When C7H10O5 (space group P21) is calculated with r2SCAN+D3(BJ), the average electron effective mass is 3.80 m_e.

We ran LDA (VWN) on α-SnSe (space group Pnma) (+3.6% shear strain between [100] and [010]) and found that its average electron effective mass is 0.17 m_e.

We ran HSE12 on PbSnZn2Te4 (space group P3m1) and found that its average electron effective mass is 0.50 m_e.

When Ag2CdSiS2Se2 (space group C2) is calculated with PBEsol+D3(BJ), the average electron effective mass is 0.14 m_e.

When dimorphite (As4S3) (space group Pnma) (at 1 GPa) is calculated with r2SCAN+D3(BJ), the average electron effective mass is 0.94 m_e.

We ran hybrid DFT (HSE06) on CdHgSi2P4 (space group I-4) (on the lattice of MgHgSi2P4) and found that its average electron effective mass is 0.41 m_e.

We ran DFT-PBEsol on Ca3As2 (space group P63/mmc) and found that its average electron effective mass is 0.22 m_e.

We ran DFT-PBEsol on NaAlGeSe4 (space group I-4) and found that its average electron effective mass is 0.55 m_e.

We ran rSCAN on lanthanum nickel mercury oxide (La2NiHgO6) (space group R-3) and found that its average electron effective mass is 2.10 m_e.

We ran TASK on aluminum vanadium oxide (AlVO4) (space group Cmcm) (remark: doubtful) and found that its average electron effective mass is 2.63 m_e.

We ran DFT (LDA) on C2H18CdN2O12S2 (space group P-1) (at 1 GPa) and found that its average electron effective mass is 0.88 m_e.

We ran r2SCAN+rVV10 on C6H18Cl4P2Si (space group P2_1/c) (at 2 GPa) (remark: doubtful) and found that its average electron effective mass is 2.45 m_e.

When CO2-III (space group Cmce) (at 6 GPa) is calculated with rVV10, the average electron effective mass is 1.21 m_e.

We ran r2SCAN+D3(BJ)-ATM on C10H4Cl2N4Te4 (space group P2_1/c) and found that its average electron effective mass is 0.59 m_e.

We ran DFT (r2SCAN) on Na3VTe4 (space group R3m) and found that its average electron effective mass is 0.45 m_e.

We ran hybrid DFT (HSE06) on lithium bismuth oxide (Li3BiO4) (space group P2/c) and found that its average electron effective mass is 0.53 m_e.

When Al5PAs2Sb2 (space group I-4m2) (on the lattice of Ga5PAs2Sb2) is calculated with rSCAN, the average electron effective mass is 0.24 m_e.

We ran optB88-vdW on V2OH2F2 (space group C2/c) (+2.4% shear strain between [010] and [001]) and found that its average electron effective mass is 2.34 m_e.

When BeSe (space group P-3m1) is calculated with r2SCAN+D3(BJ), the average electron effective mass is 0.48 m_e.

We ran DFT (r2SCAN) on manganese chromium tin oxide (MnCr2SnO6) (space group R3) and found that its average electron effective mass is 1.54 m_e.

We ran DFT (LDA) on CHCl3 (space group P6_3) (at 3 GPa) and found that its average electron effective mass is 1.40 m_e.

When SrCaZnP2 (space group Cmc21) is calculated with DFT-PBEsol, the average electron effective mass is 0.32 m_e.

We ran HSE06+D3 on W3S2Se2Te2 (space group P3m1) and found that its average electron effective mass is 0.56 m_e.

We ran r2SCAN+rVV10 on Zn4MnSe4Te (space group I-4) and found that its average electron effective mass is 0.12 m_e.

When C12O12Ru4S4 (space group I-43m) is calculated with DFT (LDA), the average electron effective mass is 2.74 m_e.

We ran r2SCAN+rVV10 on C5H6N2O5 (space group P-1) (-1.2% biaxial strain in the (001) plane) and found that its average electron effective mass is 4.25 m_e.

We ran hybrid DFT (HSE06) on CaGdPTe (space group R3m) and found that its average electron effective mass is 0.31 m_e.

We ran GLLB-SC on CaBaP2Te3Se3 (space group P1) and found that its average electron effective mass is 0.73 m_e.

We ran DFT (r2SCAN) on wurtzite-derived BeSiN2 (-1.5% biaxial strain in the (010) plane, other dimensions held) and found that its average electron effective mass is 0.47 m_e.

We ran r2SCAN+SOC on ordered InP0.875Sb0.125 (space group P-4m2) and found that its average electron effective mass is 0.06 m_e.

We ran TPSS on barium strontium tungsten oxide (BaSrW2O8) (space group I-4) (remark: doubtful) and found that its average electron effective mass is 3.08 m_e.

When Rb2CaPbBr6 (space group Fm-3m) is calculated with DFT (r2SCAN), the average electron effective mass is 0.46 m_e.